First-principles data

compound & case & functional & remark & result \\
\hline
gaseous VO2Br & name: bromodioxovanadium & binary-encounter-Bethe (BEB) theory on G0W0 levels//ωB97X-D3(BJ) & not checked against measurements & total ionisation cross section σ$_{ion}$ for 12 eV electrons 0.156 Å²; total ionisation cross section σ$_{ion}$ for 15 eV electrons 1.39 Å²; total ionisation cross section σ$_{ion}$ for 20 eV electrons 3.78 Å²; total ionisation cross section σ$_{ion}$ for 30 eV electrons 6.89 Å²; total ionisation cross section σ$_{ion}$ for 50 eV electrons 9.53 Å²; total ionisation cross section σ$_{ion}$ for 70 eV electrons 10.2 Å² \\
gaseous NiCl(NH2) & name: amidochloronickel & binary-encounter-Bethe (BEB) theory on G0W0 levels//ωB97X-D3(BJ) & not checked against measurements & total ionisation cross section σ$_{ion}$ for 12 eV electrons 0.357 Å²; total ionisation cross section σ$_{ion}$ for 15 eV electrons 1.50 Å²; total ionisation cross section σ$_{ion}$ for 20 eV electrons 3.39 Å²; total ionisation cross section σ$_{ion}$ for 30 eV electrons 6.07 Å²; total ionisation cross section σ$_{ion}$ for 50 eV electrons 8.54 Å²; total ionisation cross section σ$_{ion}$ for 70 eV electrons 9.28 Å² \\
gaseous BCl2(NCO) & name: dichloro(isocyanato)borane & binary-encounter-Bethe (BEB) theory on G0W0 levels//ωB97X-D3(BJ) & not checked against measurements & total ionisation cross section σ$_{ion}$ for 12 eV electrons 0.0177 Å²; total ionisation cross section σ$_{ion}$ for 15 eV electrons 1.10 Å²; total ionisation cross section σ$_{ion}$ for 20 eV electrons 3.71 Å²; total ionisation cross section σ$_{ion}$ for 30 eV electrons 7.78 Å²; total ionisation cross section σ$_{ion}$ for 50 eV electrons 11.4 Å²; total ionisation cross section σ$_{ion}$ for 70 eV electrons 12.3 Å² \\
gaseous TaO2(OH) & name: hydroxodioxotantalum & binary-encounter-Bethe (BEB) theory on G0W0 levels//ωB97X-D3(BJ) & not checked against measurements & total ionisation cross section σ$_{ion}$ for 12 eV electrons 0.202 Å²; total ionisation cross section σ$_{ion}$ for 15 eV electrons 1.41 Å²; total ionisation cross section σ$_{ion}$ for 20 eV electrons 3.57 Å²; total ionisation cross section σ$_{ion}$ for 30 eV electrons 6.49 Å²; total ionisation cross section σ$_{ion}$ for 50 eV electrons 9.14 Å²; total ionisation cross section σ$_{ion}$ for 70 eV electrons 10.0 Å² \\
gaseous HI & name: hydrogen iodide & binary-encounter-Bethe (BEB) theory on G0W0 levels//ωB97X-D3(BJ) & not checked against measurements & total ionisation cross section σ$_{ion}$ for 12 eV electrons 0.562 Å²; total ionisation cross section σ$_{ion}$ for 15 eV electrons 1.65 Å²; total ionisation cross section σ$_{ion}$ for 20 eV electrons 3.22 Å²; total ionisation cross section σ$_{ion}$ for 30 eV electrons 5.00 Å²; total ionisation cross section σ$_{ion}$ for 50 eV electrons 5.93 Å²; total ionisation cross section σ$_{ion}$ for 70 eV electrons 5.81 Å² \\
gaseous NbO2F & name: fluorodioxoniobium & binary-encounter-Bethe (BEB) theory on G0W0 levels//ωB97X-D3(BJ) & not checked against measurements & total ionisation cross section σ$_{ion}$ for 12 eV electrons 0.0517 Å²; total ionisation cross section σ$_{ion}$ for 15 eV electrons 0.761 Å²; total ionisation cross section σ$_{ion}$ for 20 eV electrons 2.56 Å²; total ionisation cross section σ$_{ion}$ for 30 eV electrons 5.12 Å²; total ionisation cross section σ$_{ion}$ for 50 eV electrons 7.60 Å²; total ionisation cross section σ$_{ion}$ for 70 eV electrons 8.53 Å² \\
gaseous ZnCl(OH) & name: chloro(hydroxo)zinc & binary-encounter-Bethe (BEB) theory on Hartree-Fock orbitals with an ωB97M-V threshold & not checked against measurements & total ionisation cross section σ$_{ion}$ for 12 eV electrons 0.0620 Å²; total ionisation cross section σ$_{ion}$ for 15 eV electrons 0.818 Å² \\
gaseous PH2(CF3) & name: (trifluoromethyl)phosphine & binary-encounter-Bethe (BEB) theory on G0W0 levels//ωB97X-D3(BJ) & not checked against measurements & total ionisation cross section σ$_{ion}$ for 12 eV electrons 0.0936 Å²; total ionisation cross section σ$_{ion}$ for 15 eV electrons 0.555 Å²; total ionisation cross section σ$_{ion}$ for 20 eV electrons 1.98 Å²; total ionisation cross section σ$_{ion}$ for 30 eV electrons 4.79 Å²; total ionisation cross section σ$_{ion}$ for 50 eV electrons 7.56 Å²; total ionisation cross section σ$_{ion}$ for 70 eV electrons 8.54 Å² \\